First-principles data

TlCeIn2Cl6 (R3) by DFT-HSE06 => calculated least direct gap 4.27 eV
Ba$_2$CaB$_2$O$_6$ (C2/m, No. 12) by DFT-HSE06 => calculated least direct gap 5.89 eV, calculated band gap with spin-orbit coupling 5.90 eV
VI$_2$·2H$_2$O (P$\bar{1}$, No. 2) by r²SCAN+U+rVV10 => calculated least direct gap 2.79 eV, calculated band gap with spin-orbit coupling 2.67 eV
In$_3$ScS$_6$ (R3, No. 146) by DFT-HSE06 => calculated least direct gap 2.43 eV, calculated band gap with spin-orbit coupling 2.30 eV
PuCsS$_2$ (R$\bar{3}$m, No. 166) by DFT-HSE06 => calculated least direct gap 2.16 eV
VTaMnO$_6$ (P$\bar{3}$1c, No. 163) by r²SCAN+U => calculated least direct gap 1.29 eV, calculated band gap with spin-orbit coupling 1.28 eV
ULaBa$_2$O$_6$ (I4/m, No. 87) by r²SCAN+U => calculated least direct gap 2.75 eV, calculated band gap with spin-orbit coupling 2.53 eV
cordylite-(Ce) NaBaCe$_2$C$_4$O$_{12}$F by DFT-HSE06 => calculated least direct gap 4.64 eV
C2H9BKN (P21/c) by DFT-HSE06 => calculated least direct gap 5.12 eV, calculated band gap with spin-orbit coupling 5.02 eV
Rb2AuBi (Cmcm) by DFT-HSE06 => calculated least direct gap 1.49 eV, calculated band gap with spin-orbit coupling 1.41 eV, calculated least direct gap with spin-orbit coupling 1.52 eV
FeLiN (Pnma, No. 62) by DFT-HSE06 => calculated least direct gap 0.82 eV
HoTbCl$_3$ (C2/m, No. 12) by DFT-HSE06 (remark: 4f levels left out) => calculated least direct gap 1.37 eV
C$_8$H$_{10}$Br$_3$NO$_8$Pb (P$\bar{1}$, No. 2) by DFT-HSE06 => calculated least direct gap 3.88 eV, calculated band gap with spin-orbit coupling 3.80 eV, calculated least direct gap with spin-orbit coupling 3.81 eV
Ba2TeS (P4/mmm) by r²SCAN+rVV10 => calculated least direct gap 2.06 eV, calculated band gap with spin-orbit coupling 1.81 eV
ScCo$_2$SbO$_6$ (R3, No. 146) by DFT-HSE06 => calculated least direct gap 3.70 eV, calculated band gap with spin-orbit coupling 3.65 eV
Bi$_4$Mg$_5$Ba (P$\bar{3}$m1, No. 164) by DFT-HSE06 => calculated least direct gap 0.66 eV, calculated band gap with spin-orbit coupling 0.00 eV